Zn0.67Mg0.33O:Si with compensating cation vacancies, layered hexagonal with the layers fixed flat, cation-site fractions 2.08% Si and 2.08% vacant, stress-free, one quasi-random Zn30Mg16SiO48 cell
functional: r²SCAN+rVV10
average Bader charge of Zn: 1.30 e
average Bader charge of Mg: 1.74 e
average Bader charge of Si: 3.30 e
average Bader charge of O: -1.46 e

hydrolysis TS of the Ta-O bond in the Ta2O5 cluster model TaO(OH)2-OTaO(OH)2, solvated in water, 4 further explicit waters, in pure water, hydrolysis; at this point: Ta-O breaks
functional: ωB97M-V/SMD//B3LYP-D4
Ta–O(leaving group) Wiberg bond index: 0.07
intrinsic atomic orbital (IAO) charge on the Ta center: 1.93 e
IAO charge on the leaving O: -0.82 e

a rearranged form of fluorinated hexagonal La2O3(0001), with F, after replacing 5.0 O per nm² by 2 F each, 1.20 nm² cell
functional: RPBE//r²SCAN+rVV10
shift of the vacuum level from the unmodified surface, relative to the potential deep in the slab: 0.59 eV

amorphous InGaZnO_x (In/Ga/Zn molar ratio 4/1/1), random O atom, defect-free
functional: r²SCAN with half a core hole
remark: such values missed their lab check; a learned potential made the glass
centroid of the O K-edge X-ray absorption spectrum from 528 to 548 eV, broadened by 1 eV, aligned to the experimental peak of ZnO and averaged over the 3 O sites coordinated by 2 In and 2 Zn: 538.62 eV
6-site mean of the normalised first moment M1/M0 of the O K-edge XAS for absorbers bonded to 3 In (528–548 eV integration window, 1 eV broadening, calibrated against the measured ZnO peak): 538.18 eV
centroid of the O K-edge X-ray absorption spectrum from 528 to 548 eV, broadened by 1 eV, aligned to the experimental peak of ZnO and averaged over the 4 O sites coordinated by 3 In and 1 Ga: 538.72 eV
centroid of the O K-edge X-ray absorption spectrum from 528 to 548 eV, broadened by 1 eV, aligned to the experimental peak of ZnO and averaged over the 12 O sites coordinated by 3 In and 1 Zn: 538.42 eV
8-site mean of the normalised first moment M1/M0 of the O K-edge XAS for absorbers bonded to 4 In (528–548 eV integration window, 1 eV broadening, calibrated against the measured ZnO peak): 538.26 eV
center of gravity of the O K-edge absorption from 528 to 548 eV (mean of the 3 sites coordinated to 1 In, 1 Ga and 1 Zn, with 1 eV broadening, energy scale calibrated to the measured ZnO peak): 538.95 eV

wurtzite GaN [P63mc], S on N's site next to Sc on Ga's site, charge +1
functional: r²SCAN
N Bader charge averaged over 3 atoms located 2.4 Å from the center of the defect: -1.66 e
Ga Bader charge averaged over 3 atoms located 2.9 Å from the center of the defect: 1.55 e
N Bader charge averaged over 4 atoms located 3.5 Å from the center of the defect: -1.60 e
net Bader charge of one nitrogen atom located 3.7 Å from the centre of the defect: -1.66 e
Ga Bader charge averaged over 3 atoms located 3.8 Å from the center of the defect: 1.59 e
net Bader charge of one gallium atom located 5.7 Å from the centre of the defect: 1.61 e

B2H6 adsorbed on the hydroxylated (0001) surface of wurtzite ZnO with 5.6 bridging OH per nm², coverage 0.92 per nm², intact
functional: HSE06-D3//r²SCAN+rVV10
remark: not checked against measurements; the slab has an unscreened polarization field; at best metastable, as a reacted form is lower in r2SCAN+rVV10
ΔE_ads (negative means binding): -0.40 eV

gaseous Ni(EtCp)(OH), name: (ethylcyclopentadienyl)(hydroxo)nickel
functional: G0W0@ωB97X-D3(BJ)//ωB97X-D3(BJ)
remark: not checked against measurements
binding energy of occupied level 31, counted from the highest, with levels of like energy grouped: 18.1 eV
binding energy of occupied level 32, counted from the highest, with levels of like energy grouped: 18.3 eV
binding energy of occupied level 33, counted from the highest, with levels of like energy grouped: 20.6 eV
binding energy of occupied level 34, counted from the highest, with levels of like energy grouped: 22.6 eV
binding energy of occupied level 35, counted from the highest, with levels of like energy grouped: 24.8 eV
binding energy of occupied level 36, counted from the highest, with levels of like energy grouped: 27.4 eV

Ge, phosphorus-vacancy complex, net spin 1 μB at charge -2 and 0 μB at charge -3
functional: HISS + one-dimensional multiphonon theory with HSE06 coupling
remark: other routes probably dominate; such values missed their lab check badly, and real capture can be far faster
direct multiphonon electron capture cross-section at 300 K, charge state -2: 9e-17 cm²

Cl monomer on W(211)
functional: r²SCAN+rVV10
remark: this method missed its lab check on barriers; the program warned about an electronic state; the slab's magnetism may be an artefact
adatom migration barrier for hopping in the most favorable direction: 0.504 eV
hopping diffusion barrier E_hop along the next-easiest direction after the easiest: 1.059 eV

elementary step CH3CHCH2* → CH3CCH2* + H* at the Si/Ti-terminated (0001) surface of Ti5Si3
functional: harmonic transition-state theory on optB88-vdW//rev-vdW-DF2
remark: the same calculation in rev-vdW-DF2 missed its lab check on barriers; the program warned about an electronic state
log₁₀ of the forward rate constant kf (s⁻¹) at 200 °C: 5.8
log₁₀ of the forward rate constant kf (s⁻¹) at 300 °C: 7.0
log₁₀ of the forward rate constant kf (s⁻¹) at 400 °C: 7.9
log₁₀(k_−1/s⁻¹), reverse step, per site with θ = 1 for each reacting adsorbate, T = 300 °C: -3.3
log10 of the reaction probability per incident gas molecule at 300 °C: 0.0

InMe3 adsorbed on bare 4H-SiC(11-20), coverage 0.93 per nm², reacted: split into InCH3 (on C and Si), CH3 (on Si) and CH3 (on C), 2 In-C bonds opened
functional: RPBE-D3//r²SCAN+rVV10
remark: the same calculation in r2SCAN+rVV10 missed its lab check; other products may be lower
energy change on reactive adsorption of the gas-phase molecule (negative if exothermic): -4.83 eV

clean (110) face of TiO2 in the rutile structure, surface Ti atom (bonded to 5 O, and to O of the adsorbate; 1.0 Å below the adsorbate-free surface's top heavy atom) beside the adsorbed product of the step H2O → OH* + H* (H2O dissociates at a bond to H), coverage 0.87 per nm²
functional: HSE06 ΔSCF on r²SCAN+rVV10 geometries
remark: its calibration, in a metal, may not carry over; the product may have lower forms; less sure, as electrons probably drifted into a level that the hole pulls down; less sure for a transition metal in a compound
Ti 2p3/2 binding energy (referenced to the vacuum level of the adsorbate-free surface, calibrated to one measured line): 464.36 eV

SiO2(101) (α-cristobalite, 4.9 single silanols/nm²), band of the O-H stretch of weakly hydrogen-bonded OH bonded to Si (the 3rd highest in wavenumber of 3 such; one mode per cell) at the reacting site after the step Hf-O-H* + HfCl4 → Hf-O-HfCl3* + HCl (earlier: HfCl4 binds at O-H and loses Cl as HCl, then H2O replaces the grafted group's Cl with OH, releasing HCl (three times)), 1.6 nm² cell
functional: GGA-PBEsol
remark: the product may have lower forms
mean bond length ⟨r⟩ of the stretching bonds: 0.988 Å

transition state for the gas-phase ligand-exchange reaction SiH2I2 + SiCl(CH3)3 → SiHClI2 + SiH(CH3)3, singlet path
functional: ωB97X-D3(BJ)
absolute value of the imaginary frequency: 205 cm^-1
length of the additional Si–Si bond between the two reactants: 2.96 Å
Mayer bond order of the additional Si–Si bond between the two reactants: 0.17
total Hirshfeld charge of the reactant 1 fragment: -0.11 e

gas-phase insertion MoCp2Cl2 + SiCl2 → Mo(SiCl3)Cp2Cl
functional: ωB97X-D3(BJ)
q(Mo) (Hirshfeld, product): 0.39 e
q(Si) (Hirshfeld, product): 0.18 e

reaction of Ga(C2H5)2Cl with HCl to form Ga(C2H5)Cl2 and C2H6 in the gas phase
functional: CCSD(T)//ωB97X-D3(BJ)
enthalpy change of the reaction at 298 K: -124.9 kJ mol⁻¹

monoclinic HfO2 [P2_1/c], tellurium dopant on an oxygen site, charge +1, spin 1/2, on the O site with 3 Hf at a mean 2.08 Å, about C1 symmetry, nucleus: Hf with 6 O at 2.02 to 2.29 Å and 1 Te at 2.68 Å, 2.68 Å from the atom with the most spin
functional: DD-PBE0 on HSE06 geometries
remark: this charge is never the stable one; the isotropic part lacks core polarization
A_iso(¹⁷⁷Hf): 95.0 MHz
¹⁷⁷Hf dipolar HFC A_dip (A∥ = A_iso + 2A_dip): 12.0 MHz

ZnTe, tin dopant on a zinc site, neutral, Sn relaxed off the site, like an interstitial beside a vacancy
functional: PBEsol (partly with r²SCAN force constants) + T-matrix and Boltzmann transport
remark: the same calculation in r2SCAN missed its lab check
defect density threshold for 10% suppression of κph at T = 300 K: 3.2e+18 per cm³
defect density threshold for 50% suppression of κph at T = 300 K: 4.7e+19 per cm³

shorted Hf0.5Zr0.5O2 FeCAP (Pca21 phase, (001) orientation) with RuAl(110) on both sides, 8 cation planes thick, ordered alloy, CsCl-type RuAl strained to fit the film, abrupt single-domain model, polarization counted from cubic fluorite, with 1 O added for each outermost cation at its top interface, polarized toward the top interface
functional: LDA on r²SCAN+rVV10 geometries
remark: the same calculation in HSE06 missed its lab check
Φn (P pointing away from the interface): 1.32 eV
electron injection barrier at the electrode to which the polarization points: 1.28 eV
depth of the valence-band maximum below the electrode Fermi level (P away from the interface): 2.67 eV
hole barrier Φh at the interface with positive bound polarization charge: 2.71 eV

Al3Hf [I4/mmm], unsupported (112) film with a thickness of 1.88 nm, made, D022 structure, 8 atomic layers
functional: RPBE on rescaled r²SCAN geometries
DOS at EF: 0.384 states/(eV atom)

glassy InGaZnO4, reaction Zn-O + NH3 → Zn-NH2 + H-O of one molecule with one Zn-O bond, at one 1.97 Å bond picked for a low transition state, with the attacked Zn bonded to 5 O, and the leaving O to 2 Zn, 1 Ga and 1 In at angles of 91°, 104° and 148° to the bond, before the molecule comes
functional: r²SCAN+rVV10
remark: a learned potential made the glass
net Bader charge of the zinc atom under attack: 1.31 e
atoms-in-molecules (AIM) net charge of the leaving oxygen: -1.30 e

amorphous Ga-Zn oxide (Ga:Zn = 1:1), O atom (bonded to 1 Ga and 3 Zn; 3.63 Å from the defect) at an O vacancy (charge +2; the missing O was bonded to 2 Ga and 1 Zn; nearest metals Ga at 3.0 Å, Zn at 3.0 Å, Ga at 3.0 Å, Ga at 3.0 Å and Ga at 3.7 Å)
functional: r²SCAN
remark: such values missed their lab check; a learned potential made the glass; includes a lasting rearrangement of the glass
¹⁷O quadrupole coupling C_Q (eQV_zz/h): -3.58 MHz
EFG asymmetry parameter η: 0.64

the reaction Al(CH3)2Cl* → Al(CH3)Cl* + CH3* on Al/Co-terminated CoAl(110) precovered with 3.3 PF3 per nm², 0.91 nm² cell
functional: r²SCAN+rVV10//rev-vdW-DF2
remark: the same calculation in rev-vdW-DF2 missed its lab check on clean surfaces' barriers; the slab's lower magnetic state isn't used
apparent activation barrier, referenced to the gas-phase reactant: -1.45 eV
TS energy shift, covered minus clean surface, gas-referenced: 0.18 eV

TiSi2 [Cmcm], unsupported (010) film with a thickness of 2.93 nm, made, 21 atomic layers, both faces Si-terminated and cut 1.99 Å above the next Ti layer, 300 K, current along [100]
functional: PBEsol on rescaled r²SCAN geometries
remark: not checked against measurements
width-normalized ballistic conductance at ΔEF = -0.2 eV: 17.3 G₀/nm
width-normalized ballistic conductance at ΔEF = -0.1 eV: 16.0 G₀/nm
width-normalized ballistic conductance at ΔEF = +0.1 eV: 15.2 G₀/nm
width-normalized ballistic conductance at ΔEF = +0.2 eV: 14.2 G₀/nm

gas-phase ligand exchange TaH3Cp2 + Al(CH3)3 → TaH2(CH3)Cp2 + AlH(CH3)2
functional: PBE0-D3(BJ)//ωB97X-D3(BJ)
remark: not checked against measurements
Δ‡H at 298 K (singlet PES, referenced to separated reactants): 104.1 kJ mol⁻¹

hydroxylated β-Ga2O3(010) surface with 5.8 terminal and 5.8 bridging OH groups per nm², F atom (bonded to Mo, and to Ga of the surface; one of 3 alike) of intact adsorbed MoF6, coverage 0.73 per nm²
functional: HSE06 ΔSCF on r²SCAN+rVV10 geometries
remark: its lab check passed, but had no case like this; at best metastable, as a reacted form is lower; a bond of the surface opens
F 1s binding energy (referenced to the vacuum level of the adsorbate-free surface, calibrated to one measured line): 690.63 eV

reaction Ni(dmap)2* + H* → Ni(dmap)* + Hdmap* on Al-terminated Ni2Al3(10-11), Hdmap: 1-dimethylamino-2-propanol, dmap: 1-dimethylamino-2-propoxide
functional: harmonic transition-state theory on optB88-vdW//rev-vdW-DF2
remark: the same calculation in rev-vdW-DF2 missed its lab check on barriers; the barrier may be far too high, as the path may not begin at the reactant's lowest pose; an earlier saddle may be higher
log10 of the forward rate constant in s⁻¹ at 200 °C, per site at unit coverages: -6.9
log10 of the forward rate constant in s⁻¹ at 300 °C, per site at unit coverages: -3.4
log10 of the forward rate constant in s⁻¹ at 400 °C, per site at unit coverages: -0.9
log₁₀(k_−1/s⁻¹), reverse step, per site with θ = 1 for each reacting adsorbate, T = 300 °C: 5.1

gaseous MgBr, name: magnesium monobromide
functional: binary-encounter-Bethe (BEB) theory on G0W0 levels//ωB97X-D3(BJ)
remark: not checked against measurements
σ_ion (total, electron impact, 50 eV): 8.31 Å²
σ_ion (total, electron impact, 70 eV): 7.95 Å²
σ_ion (total, electron impact, 100 eV): 7.12 Å²
σ_ion (total, electron impact, 200 eV): 5.03 Å²
σ_ion (total, electron impact, 500 eV): 2.70 Å²
σ_ion (total, electron impact, 1000 eV): 1.58 Å²

amorphous InZnO_x (In/Zn = 1/5), In atom (bonded to 6 O at 2.08 to 2.52 Å), defect-free, quenched sample 5
functional: r²SCAN
remark: such values missed their lab check, which had only other elements; a learned potential made the glass
¹¹⁵In NQCC (C_Q): -184 MHz
EFG asymmetry parameter η: 0.38

amorphous GaZnO_x (Ga/Zn = 2/1), O atom (bonded to 2 Ga and 1 Zn; 2.95 Å from the defect) at an O vacancy (charge +2; the missing O was bonded to 3 Ga; nearest metals Ga at 2.3 Å, Ga at 2.4 Å, Ga at 2.7 Å, Zn at 2.9 Å and Ga at 3.1 Å)
functional: r²SCAN
remark: such values missed their lab check; a learned potential made the glass; includes a lasting rearrangement of the glass
¹⁷O quadrupole coupling C_Q (eQV_zz/h): 5.46 MHz
EFG asymmetry parameter η: 0.59

gaseous Mo(NH2)4, name: tetraamidomolybdenum
functional: G0W0@ωB97X-D3(BJ)//ωB97X-D3(BJ)
remark: not checked against measurements
binding energy of occupied level 1, counted from the highest, with levels of like energy grouped: 5.9 eV
binding energy of occupied level 2, counted from the highest, with levels of like energy grouped: 9.0 eV
binding energy of occupied level 3, counted from the highest, with levels of like energy grouped: 9.5 eV
binding energy of occupied level 4, counted from the highest, with levels of like energy grouped: 10.7 eV
binding energy of occupied level 5, counted from the highest, with levels of like energy grouped: 12.8 eV
binding energy of occupied level 6, counted from the highest, with levels of like energy grouped: 13.0 eV

gaseous ZnH(NHtBu), name: (tert-butylamido)hydridozinc
functional: binary-encounter-Bethe (BEB) theory on Hartree-Fock orbitals with an ωB97M-V threshold
remark: this method missed its lab check
peak electron-impact total ionization cross section (TICS): 16.1 Å²